With TASK on r2SCAN geometries, we obtain for Ti-doped InGaZnO4 (R3m, 4% of Zn sites, 4.9×10²⁰ cm⁻³) (Ga/Zn layer-ordered crystal, periodic neutral dopants, pristine r2SCAN cell, no SOC) (remark: not checked against measurements) a Ē_d − E_V of the lowest Ti d level in the CB of 3.84 eV, an E_d,min − E_V for the lowest Ti d level in the conduction band of 3.81 eV, an upper band edge of the lowest Ti d-like conduction-band state above the valence band maximum of 3.87 eV, an occupation of the lowest Ti d level in the conduction band of 2 % and a localisation on the Ti atom of the lowest Ti d band in the conduction band of 76 %.